First-principles data

[r2SCAN+D3(BJ)-ATM] Ga₆ZnSiN₈ (P-42m): atomic volume = 11.1 A^3/atom
[rVV10] Zr2TiSSe5 (Cm), at 0.5 GPa: atomic volume = 24.1 A^3/atom
[OFR2] ordered Mo₀.₂₅W₀.₇₅ (Immm): atomic volume = 15.7 A^3/atom
[r2SCAN+SOC] ordered Nb₀.₅Ta₀.₅C (R-3m): atomic volume = 11.2 A^3/atom